Calculated properties

the surface reaction SiCl4(a) → SiCl3(a) + Cl(a) on the Si termination of hexagonal MoSi2(10-11) was studied in harmonic transition-state theory on rev-vdW-DF2 (remark: this method missed its lab check on barriers), where its log₁₀ of the forward rate constant kf (s⁻¹) at 200 °C equals 4.0, its log₁₀ of the forward rate constant kf (s⁻¹) at 300 °C equals 5.4, its log₁₀ of the forward rate constant kf (s⁻¹) at 400 °C equals 6.4, its base-10 logarithm of the per-site reverse rate constant in s⁻¹ at 300 °C and unit coverages equals -1.2 and its log10 of the reactive uptake coefficient per gas-surface collision at T = 300 °C equals -7.0.
Within harmonic transition-state theory on optB88-vdW//rev-vdW-DF2, the reaction Ir(CH2CHCH2)(CO)3* → Ir(CH2CCH2)(CO)3* + H* on Ir(111) (remark: the same calculation in rev-vdW-DF2 missed its lab check on barriers; a bond is so stretched that an adsorbate may be little more than its pieces; a ligand is bound by another atom than usual; the barrier may be far too high, as the path may not begin at the reactant's lowest pose; it probably has a faster way to split) is found to have a log₁₀ of the forward rate constant kf (s⁻¹) at 200 °C of 9.4, a log₁₀ of the forward rate constant kf (s⁻¹) at 300 °C of 10.1 and a log₁₀ of the forward rate constant kf (s⁻¹) at 400 °C of 10.7.
the surface reaction HCOOH_ads → HCO_ads + OH_ads on Mo(110) with a Br precoverage of 5.3 × 10¹⁴ atoms/cm² (surface cell area 1.12 nm²) was studied in harmonic transition-state theory on optB88-vdW//rev-vdW-DF2 (remark: the same calculation in rev-vdW-DF2 missed its lab check on clean surfaces' barriers; the layer rearranges into a higher form than its reference, and a lower one may exist), where its log₁₀ of the forward rate constant kf (s⁻¹) at 200 °C equals 10.8, its log₁₀ of the forward rate constant kf (s⁻¹) at 300 °C equals 11.2, its log₁₀ of the forward rate constant kf (s⁻¹) at 400 °C equals 11.5 and its base-10 logarithm of the per-site reverse rate constant in s⁻¹ at 300 °C and unit coverages equals -1.8.
the reaction Ta(CH3NCH2)* → Ta* + CH3NCH2* on N-terminated ε-TaN(10-11) was studied in harmonic transition-state theory on optB88-vdW//rev-vdW-DF2 (remark: the same calculation in rev-vdW-DF2 missed its lab check on barriers), where its log₁₀ of the forward rate constant kf (s⁻¹) at 200 °C equals -1.6, its log₁₀ of the forward rate constant kf (s⁻¹) at 300 °C equals 0.9, its log₁₀ of the forward rate constant kf (s⁻¹) at 400 °C equals 2.7 and its base-10 logarithm of the per-site reverse rate constant in s⁻¹ at 300 °C and unit coverages equals 3.9.
Within harmonic transition-state theory on rev-vdW-DF2, the reaction Ti(N(CH3)2)2Cl2* + Al(N(CH3)2)2* → Al(N(CH3)2)2Cl* + Ti(N(CH3)2)2Cl* on Al-terminated Al3Ti(110) (remark: this method missed its lab check on barriers) is found to have a base-10 logarithm of the per-site forward rate constant in s⁻¹ at 200 °C and unit coverages of 3.2, a base-10 logarithm of the per-site forward rate constant in s⁻¹ at 300 °C and unit coverages of 4.9, a base-10 logarithm of the per-site forward rate constant in s⁻¹ at 400 °C and unit coverages of 6.1 and a base-10 logarithm of the per-site reverse rate constant in s⁻¹ at 300 °C and unit coverages of 2.5.
Within harmonic transition-state theory on RPBE//rev-vdW-DF2, the reaction C2H2* → 2 CH* on Rh(111) precovered with 4.0 C per nm² (1.01 nm² cell) (remark: the barrier may be far too high, as the top wasn't joined to the reactant; no saddle, as the path falls straight to the products) is found to have a log₁₀ of the forward rate constant kf (s⁻¹) at 200 °C of 5.9, a log₁₀ of the forward rate constant kf (s⁻¹) at 300 °C of 7.1, a log₁₀ of the forward rate constant kf (s⁻¹) at 400 °C of 8.0 and a base-10 logarithm of the per-site reverse rate constant in s⁻¹ at 300 °C and unit coverages of 4.6.
the elementary step CCCCHO* + * → CCCCO* + H* on Ru(10-11) was studied in harmonic transition-state theory on RPBE//rev-vdW-DF2, where its log₁₀ of the forward rate constant kf (s⁻¹) at 200 °C equals 7.4, its log₁₀ of the forward rate constant kf (s⁻¹) at 300 °C equals 8.4, its log₁₀ of the forward rate constant kf (s⁻¹) at 400 °C equals 9.2 and its base-10 logarithm of the per-site reverse rate constant in s⁻¹ at 300 °C and unit coverages equals 7.2.
Within harmonic transition-state theory on RPBE//rev-vdW-DF2, the reaction Al(dmap)Cl2* → Al(dmap)Cl* + Cl* on Al-terminated θ-CuAl2(001) (dmap: 1-dimethylamino-2-propoxide) is found to have a log₁₀ of the forward rate constant kf (s⁻¹) at 200 °C of 10.1, a log₁₀ of the forward rate constant kf (s⁻¹) at 300 °C of 10.6, a log₁₀ of the forward rate constant kf (s⁻¹) at 400 °C of 10.9, a base-10 logarithm of the per-site reverse rate constant in s⁻¹ at 300 °C and unit coverages of 8.4 and a log10 of the reactive uptake coefficient per gas-surface collision at T = 300 °C of -3.9.
Within harmonic transition-state theory on RPBE//rev-vdW-DF2, the reaction Ti(N(CH3)2)2Cl2* → Ti(N(CH3)2)2Cl* + Cl* on N/Ti-terminated TiN(100) is found to have a log₁₀ of the forward rate constant kf (s⁻¹) at 200 °C of 2.8, a log₁₀ of the forward rate constant kf (s⁻¹) at 300 °C of 4.7, a log₁₀ of the forward rate constant kf (s⁻¹) at 400 °C of 6.0, a base-10 logarithm of the per-site reverse rate constant in s⁻¹ at 300 °C and unit coverages of 7.7 and a log10 of the reactive uptake coefficient per gas-surface collision at T = 300 °C of -12.7.
Within harmonic transition-state theory on optB88-vdW//rev-vdW-DF2, *HCHO → *HCO + *H on Mo3Si(110) (Si-terminated) (remark: the same calculation in rev-vdW-DF2 missed its lab check on barriers) is found to have a log₁₀ of the forward rate constant kf (s⁻¹) at 200 °C of 7.9, a log₁₀ of the forward rate constant kf (s⁻¹) at 300 °C of 8.8, a log₁₀ of the forward rate constant kf (s⁻¹) at 400 °C of 9.4, a base-10 logarithm of the per-site reverse rate constant in s⁻¹ at 300 °C and unit coverages of 12.0 and a log10 of the reactive uptake coefficient per gas-surface collision at T = 300 °C of 0.0.
Within harmonic transition-state theory on optB88-vdW//rev-vdW-DF2, *SiF3I → *SiF2I + *F on TaSi2(10-12) (Si-terminated) (remark: the same calculation in rev-vdW-DF2 missed its lab check on barriers; a lower path, on which other bonds change too, may exist) is found to have a log₁₀ of the forward rate constant kf (s⁻¹) at 200 °C of 4.0, a log₁₀ of the forward rate constant kf (s⁻¹) at 300 °C of 5.4, a log₁₀ of the forward rate constant kf (s⁻¹) at 400 °C of 6.4, a base-10 logarithm of the per-site reverse rate constant in s⁻¹ at 300 °C and unit coverages of 0.5 and a log10 of the reactive uptake coefficient per gas-surface collision at T = 300 °C of -7.3.
the RhCl(CO)2* + AlI2* → Rh(CO)2* + AlClI2* step on the (110) surface of RhAl with mixed Al/Rh termination was studied in harmonic transition-state theory on rev-vdW-DF2 (remark: this method missed its lab check on barriers; a pose with a barely broken bond is lower; close to its periodic image, so may depend on the cell's size), where its base-10 logarithm of the per-site forward rate constant in s⁻¹ at 200 °C and unit coverages equals 9.6, its base-10 logarithm of the per-site forward rate constant in s⁻¹ at 300 °C and unit coverages equals 10.2, its base-10 logarithm of the per-site forward rate constant in s⁻¹ at 400 °C and unit coverages equals 10.7 and its base-10 logarithm of the per-site reverse rate constant in s⁻¹ at 300 °C and unit coverages equals 2.9.
the reaction AlH(acac)* → Al(acac)* + H* on Cu(111) (acac: acetylacetonate) was studied in harmonic transition-state theory on optB88-vdW//rev-vdW-DF2 (remark: the same calculation in rev-vdW-DF2 missed its lab check on barriers), where its log₁₀ of the forward rate constant kf (s⁻¹) at 200 °C equals 10.4, its log₁₀ of the forward rate constant kf (s⁻¹) at 300 °C equals 10.9, its log₁₀ of the forward rate constant kf (s⁻¹) at 400 °C equals 11.2 and its base-10 logarithm of the per-site reverse rate constant in s⁻¹ at 300 °C and unit coverages equals 10.8.
CH3CH(CH2)NCHCNC(CH2)CH3* decomposition to CH3C(CH2)NCCHN* + CH3CHCH2* on an Ni-terminated δ-Ni2Si(100) slab with axes labelled so that b < a < c was studied in harmonic transition-state theory on r2SCAN+rVV10//rev-vdW-DF2 (remark: the same calculation in rev-vdW-DF2 missed its lab check on barriers), where its log₁₀ of the forward rate constant kf (s⁻¹) at 200 °C equals 2.1, its log₁₀ of the forward rate constant kf (s⁻¹) at 300 °C equals 4.2, its log₁₀ of the forward rate constant kf (s⁻¹) at 400 °C equals 5.8 and its base-10 logarithm of the per-site reverse rate constant in s⁻¹ at 300 °C and unit coverages equals -1.2.
*CH2CN → *CHCN + *H on RuAl(100) (Al-terminated) was studied in harmonic transition-state theory on rev-vdW-DF2 (remark: this method missed its lab check on barriers), where its log₁₀ of the forward rate constant kf (s⁻¹) at 200 °C equals -0.4, its log₁₀ of the forward rate constant kf (s⁻¹) at 300 °C equals 2.2, its log₁₀ of the forward rate constant kf (s⁻¹) at 400 °C equals 4.0 and its base-10 logarithm of the per-site reverse rate constant in s⁻¹ at 300 °C and unit coverages equals 4.2.
the reaction SiHN(C(CH3)(NCH(CH3)2))(CH(CH3)2)* → iPr-amd* + SiH* on Ni/Si-terminated NiSi(010) (axes b < a < c) (iPr-amd: N,N'-diisopropylacetamidinate) was studied in harmonic transition-state theory on rev-vdW-DF2 (remark: this method missed its lab check on barriers), where its log₁₀ of the forward rate constant kf (s⁻¹) at 200 °C equals 11.2, its log₁₀ of the forward rate constant kf (s⁻¹) at 300 °C equals 11.5, its log₁₀ of the forward rate constant kf (s⁻¹) at 400 °C equals 11.8 and its base-10 logarithm of the per-site reverse rate constant in s⁻¹ at 300 °C and unit coverages equals 5.1.
the reaction Co(tmeda)Cl2* → Co(CH3N(CH2)CH2CH2N(CH3)CH3)Cl2* + H* on Al/Co-terminated CoAl(110) (tmeda: tetramethylethylenediamine) was studied in harmonic transition-state theory on RPBE//rev-vdW-DF2 (remark: may include the slab's own magnetism), where its log₁₀ of the forward rate constant kf (s⁻¹) at 200 °C equals -1.2, its log₁₀ of the forward rate constant kf (s⁻¹) at 300 °C equals 1.0 and its log₁₀ of the forward rate constant kf (s⁻¹) at 400 °C equals 2.5.
the reaction Mo(C6H6)* → Mo(cyclo[CCHCHCHCHCH])* + H* on Mo/N-terminated β-Mo2N(001) was studied in harmonic transition-state theory on rev-vdW-DF2 (remark: this method missed its lab check on barriers), where its log₁₀ of the forward rate constant kf (s⁻¹) at 200 °C equals 5.7, its log₁₀ of the forward rate constant kf (s⁻¹) at 300 °C equals 6.8, its log₁₀ of the forward rate constant kf (s⁻¹) at 400 °C equals 7.6 and its base-10 logarithm of the per-site reverse rate constant in s⁻¹ at 300 °C and unit coverages equals 6.9.
Within harmonic transition-state theory on r2SCAN+rVV10//rev-vdW-DF2, the reaction SiBr2CH3* → CH3* + SiBr2* on Si/Ti-terminated C54-TiSi2(131) (axes a < b < c) (remark: the same calculation in rev-vdW-DF2 missed its lab check on barriers; only an estimate, as no saddle converged; a reactant or product has no intact minimum) is found to have a log₁₀ of the forward rate constant kf (s⁻¹) at 200 °C of -2.7, a log₁₀ of the forward rate constant kf (s⁻¹) at 300 °C of 0.1 and a log₁₀ of the forward rate constant kf (s⁻¹) at 400 °C of 2.0.
Within harmonic transition-state theory on r2SCAN+rVV10//rev-vdW-DF2, the elementary step BHCl* + * → BH* + Cl* on Ni(111) (remark: the same calculation in rev-vdW-DF2 missed its lab check on barriers; the saddle has no imaginary mode on a rigid slab) is found to have a log₁₀ of the forward rate constant kf (s⁻¹) at 200 °C of 8.2, a log₁₀ of the forward rate constant kf (s⁻¹) at 300 °C of 9.0, a log₁₀ of the forward rate constant kf (s⁻¹) at 400 °C of 9.5 and a base-10 logarithm of the per-site reverse rate constant in s⁻¹ at 300 °C and unit coverages of 5.5.
Within harmonic transition-state theory on rev-vdW-DF2, the elementary step Al(CH3)3Cl* + * → Al(CH3)3* + Cl* on W(110) (remark: this method missed its lab check on barriers; a bond is so stretched that an adsorbate may be little more than its pieces; the barrier may be far too high, as the path may not begin at the reactant's lowest pose; further bonds break past the saddle) is found to have a log₁₀ of the forward rate constant kf (s⁻¹) at 200 °C of -1.3, a log₁₀ of the forward rate constant kf (s⁻¹) at 300 °C of 1.4 and a log₁₀ of the forward rate constant kf (s⁻¹) at 400 °C of 3.4.
Within harmonic transition-state theory on rev-vdW-DF2, the reaction cyclo[CH2CHCHCHCHCH]* → C6H6* + H* on Si-terminated tetragonal WSi2(112) (remark: this method missed its lab check on barriers) is found to have a log₁₀ of the forward rate constant kf (s⁻¹) at 200 °C of 6.6, a log₁₀ of the forward rate constant kf (s⁻¹) at 300 °C of 8.1, a log₁₀ of the forward rate constant kf (s⁻¹) at 400 °C of 9.1 and a base-10 logarithm of the per-site reverse rate constant in s⁻¹ at 300 °C and unit coverages of 4.5.
the surface reaction CH3C(C)(CH2)NH2_ads → CH3C(CH2)NH2_ads + C_ads over Co(0001) was studied in harmonic transition-state theory on rev-vdW-DF2 (remark: this method missed its lab check on barriers), where its log₁₀ of the forward rate constant kf (s⁻¹) at 200 °C equals 7.0, its log₁₀ of the forward rate constant kf (s⁻¹) at 300 °C equals 8.0, its log₁₀ of the forward rate constant kf (s⁻¹) at 400 °C equals 8.7 and its base-10 logarithm of the per-site reverse rate constant in s⁻¹ at 300 °C and unit coverages equals 7.7.
Within harmonic transition-state theory on rev-vdW-DF2, decomposition of adsorbed C2H5 to adsorbed CH3 and adsorbed CH2 on Si/Ti-terminated Ti5Si3(0001) (remark: this method missed its lab check on barriers; the program warned about an electronic state) is found to have a log₁₀ of the forward rate constant kf (s⁻¹) at 200 °C of 2.0, a log₁₀ of the forward rate constant kf (s⁻¹) at 300 °C of 4.1, a log₁₀ of the forward rate constant kf (s⁻¹) at 400 °C of 5.6 and a base-10 logarithm of the per-site reverse rate constant in s⁻¹ at 300 °C and unit coverages of -2.6.